Computed values

gaseous PtCl4, name: platinum tetrachloride / binary-encounter-Bethe (BEB) theory on G0W0 levels//ωB97X-D3(BJ) (remark: not checked against measurements) / peak total electron-impact ionization cross section 19.5 Å² / electron energy at the peak of the ionization cross section 71 eV
m-zirconium dioxide, C(O), O site surrounded by 3 Zr atoms averaging 2.09 Å away, m_tot(q = +1) = 1 μB, m_tot(q = 0) = 0 μB, q = 0 not in its ground-state configuration / DD-r2SCAN (remark: one charge is never the lowest (negative U); such values missed their lab check) / emission width at 0 K (electron capture at charge +1) 0.55 eV
copper dialuminide in I4/mcm, No. 140, freestanding 1.12 nm (101) film, 18 atomic planes, both sides ending in Al 0.34 Å above the adjacent Cu plane as cut, ordered O overlayer adsorbed on the upper side at 4.3 atoms nm⁻², current in the [11̄1̄] direction at 300 K / RPBE on rescaled r2SCAN geometries (remark: not checked against measurements; for the clean film: partly reconstructed from the ideal cut) / ratio to the clean film's ballistic conductance (along the same crystal direction) 0.835
As dangling bond (backed by two Ga) with added OH near the interface of Al2O3 on As-terminated GaAs(001), 0.7 Å into the GaAs from its upper (001) interface with Al₂O₃, arsenic-terminated (interface 1) / HSE06 (remark: one site in one model; shallow levels aren't counted; a lower structure may be missing; the passivant doesn't stay bonded at the defect; the defect moves or rebonds away from this site) / stable charge across the gap of GaAs 0.00 e
α-aluminum oxide, vanadium dopant on an Al site, charge +1, spin 1/2, about C1 symmetry, nucleus: O with 3 Al at 1.87 to 2.00 Å and 1 V at 1.91 Å, 1.91 Å from the atom with the most spin / HSE06 / principal ¹⁷O hyperfine value (smallest in size) 6.82 MHz / principal ¹⁷O hyperfine value (middle in size) 8.29 MHz / principal ¹⁷O hyperfine value (largest in size) -10.7 MHz / core-polarization part of the isotropic ¹⁷O hyperfine coupling 2.41 MHz
bare hexagonal La2O3(0001), surface O atom (bonded to O and 3 La; 1.5 Å below the adsorbate-free surface's top heavy atom) beside reacted XeF2 (split into Xe (on La) and 2 × F (on La)), coverage 0.83 per nm² / r2SCAN on r2SCAN+rVV10 geometries (remark: other products may be lower) / Bader charge of O (ground state) -0.76 e
HfF4(100), ligand transfer F* + SiCl3(CH3) → Cl* + SiFCl2(CH3), which hands Cl to a top Hf atom (originally bonded to 6 F), 1.52 nm² cell / transition-state theory on r2SCAN+rVV10 (remark: this method missed its lab check on barriers) / log10 of the rate of crossing the barrier in s⁻¹ (from the gas at 1 Torr, per free site, 150 °C) -2.1 / log10 of the rate of crossing the barrier in s⁻¹ (from the gas at 1 Torr, per free site, 250 °C) -1.7 / log10 of the rate of crossing the barrier in s⁻¹ (from the gas at 1 Torr, per free site, 350 °C) -1.5 / log10 of the rate constant of crossing the barrier in s⁻¹ (from the adsorbed state, 150 °C) 1.7 / log10 of the rate constant of crossing the barrier in s⁻¹ (from the adsorbed state, 250 °C) 3.6 / log10 of the rate constant of crossing the barrier in s⁻¹ (from the adsorbed state, 350 °C) 4.9
the reaction HI* + F* → HF* + I* on Mo(110) precovered with 10.7 F per nm², 1.12 nm² cell / r2SCAN+rVV10//rev-vdW-DF2 (remark: the same calculation in rev-vdW-DF2 missed its lab check on clean surfaces' barriers; the layer has a lower arrangement that the search missed) / energy of the transition state less that on the clean surface, both relative to the gas 0.69 eV
the aqueous cleavage of the Si-O bond of Si(CH3)2-O in the ring Si(CH3)2O(SiH2O)3 (a cluster model of a low-k organosilicate) by OH⁻, 3 further explicit waters, etchant at 1 mol/L, associative path / ωB97M-V/SMD//B3LYP-D4 (remark: this method missed its lab check) / Gibbs energy barrier at 25 °C (largest rise from the reactants or any minimum reached first) 67.1 kJ/mol / log10 of the Eyring rate per bond in s⁻¹ (25 °C, 1 mol/L of etchant) 1.0 / log10 of the second-order Eyring rate constant per bond in L mol⁻¹ s⁻¹ (25 °C, dilute limit) 1.0
first transition state in the aqueous cleavage of the Si-Si bond of SiH2-Si on an edge of a ten-atom cage cut from silicon and capped with H, as on a (100) face (a cluster model of silicon) by water (helped by NH3), 3 further explicit waters, etchant at 1 mol/L, direct path with no adduct; at this point: Si-O forms, Si-Si breaks and H transfer / B3LYP-D4/C-PCM / Si-Si distance (bond to the leaving group) 2.500 Å / magnitude of the imaginary frequency 897 cm-1 / Si-O distance (forming bond) 1.980 Å / angle between the forming bond and the bond to the leaving group 173 degrees
zinc-blende ZnSe in F-43m, Se on Zn's site, net spin 0 μB at charge +2 and 1 μB at charge +1 / DD-r2SCAN (remark: a lower electronic state was found; the carrier changes its orbital on the way; such barriers missed their lab check, and real ones can be far lower) / Marcus capture barrier (electron capture at charge +2) 0.86 eV / classical capture barrier from the configuration-coordinate curves (hole capture at charge +1) 0.09 eV / Marcus capture barrier (hole capture at charge +1) 0.09 eV
hafnium nitride in Fm3̄m, No. 225, single additional Os atom, in a N site, the original N pushed off it / r²SCAN / Bader charge of Os -1.58 e / magnetic moment of Os 0 μB / relaxation volume 28.7 Å³ / shortest Os-N distance 1.95 Å / shortest Os-Hf distance 2.38 Å